First-principles data

1. HF(a) → F(a) + H(a) on the Ru(0001) surface predosed with oxygen to a coverage of 9.8 atoms/nm², surface cell area 1.02 nm²: optB88-vdW//rev-vdW-DF2 (remark: not checked against measurements) ΔE of reaction with adsorbates at infinite separation 0.24 eV
2. bare molybdenum(110), reaction C4H9S* → C4H8 + SH* at a full inhibitor layer of butanethiol (bound by BuSH → C4H9S* + ½ H2; 5.9 per nm²), 1.54 nm² supercell: optB88-vdW//r²SCAN+rVV10 (remark: r2SCAN+rVV10 missed its lab check on layers' densities and losses) ΔE$_{rxn}$ (adsorbed products) 1.06 eV, ΔE$_{rxn}$ (separated products) 1.62 eV, desorption energy of the gaseous by-product 0.56 eV
3. methylated amorphous SiO2 (a model of SiOCH), with 2.8 Si-CH3 and 1.4 OH per nm², reaction AlH3(NMe3) → AlH3* + NMe3 (AlH3(NMe3) = trihydrido(trimethylamine)aluminium), 1.45 nm² cell: rev-vdW-DF2//r²SCAN+rVV10 (remark: not checked against measurements; one patch of a glass that a learned potential made; the slab may have a lower form) ΔE$_r$ for forming the adsorbed products from the non-interacting reactants -0.11 eV, overall reaction energy, separated reactants to separated products 0.39 eV, desorption energy of the gaseous by-product 0.50 eV